{"formula": "HfZrZnIn intermetallic", "sg": "I4/mmm", "case": "under 15 GPa", "xc": "HSE06 hybrid DFT", "lowest zone-center optical phonon frequency (negative if imaginary) [cm⁻¹]": 92.10}
{"formula": "MoNbRuCu intermetallic", "sg": "P2/m", "xc": "MACE-MPA-0 (machine-learned potential)", "lowest zone-center optical phonon frequency (negative if imaginary) [cm⁻¹]": 73.15}
{"formula": "Al5 N2 P2 Sb1", "sg": "R3m", "xc": "DFT (PBEsol)", "lowest zone-center optical phonon frequency (negative if imaginary) [cm⁻¹]": 40.82}
{"formula": "lanthanum ruthenium carbide La2RuC", "sg": "Immm", "xc": "MACE-MPA-0 (machine-learned potential)", "lowest zone-center optical phonon frequency (negative if imaginary) [cm⁻¹]": 33.23}
{"formula": "vanadium gallium germanide V4GaGe", "sg": "P4/mmm", "case": "+1% (001) biaxial strain", "xc": "DFT (PBEsol)", "lowest zone-center optical phonon frequency (negative if imaginary) [cm⁻¹]": 133.0}
{"formula": "Br1 Cl3 Cs1 Mg1 Rb1", "sg": "I4mm", "xc": "DFT (PBEsol)", "lowest zone-center optical phonon frequency (negative if imaginary) [cm⁻¹]": 46.83}
{"formula": "D019 Fe3Ga", "sg": "P63/mmc", "xc": "r2SCAN meta-GGA", "lowest zone-center optical phonon frequency (negative if imaginary) [cm⁻¹]": 91.39}
{"formula": "PbGa2S2Se2", "sg": "Cccm", "xc": "HSE06 hybrid DFT", "lowest zone-center optical phonon frequency (negative if imaginary) [cm⁻¹]": 12.37}
{"formula": "ordered SnS1.5Te0.5", "sg": "P3m1", "case": "in the Zr2S3Te lattice", "xc": "rVV10", "lowest zone-center optical phonon frequency (negative if imaginary) [cm⁻¹]": 27.41}
{"formula": "ordered In0.75Ga0.25Se0.75S0.25", "sg": "Cm", "case": "uniaxial [001] strain of +1.5%", "xc": "rVV10", "lowest zone-center optical phonon frequency (negative if imaginary) [cm⁻¹]": 41.03}
{"formula": "Ir2Cu2Rh", "sg": "C2/m", "xc": "HSE06 hybrid DFT", "lowest zone-center optical phonon frequency (negative if imaginary) [cm⁻¹]": 54.08}
{"formula": "As1 Cd1 P1 Sn1", "sg": "I212121", "xc": "r2SCAN meta-GGA", "lowest zone-center optical phonon frequency (negative if imaginary) [cm⁻¹]": 51.10}